Simulation summary

* Sc2Ru3Co in R-3m: PBEsol+DMFT largest long-lived d-shell local moment in the paramagnetic state 0.391 μ_B, largest instantaneous d-shell magnetic moment 1.534 μ_B
* hexagonal Ti4InSnC2 in P-6m2, V(Sn)[0] center, 32-atom cell: PBEsol+DMFT largest long-lived d-shell local moment in the paramagnetic state 0.128 μ_B, largest instantaneous d-shell magnetic moment 1.574 μ_B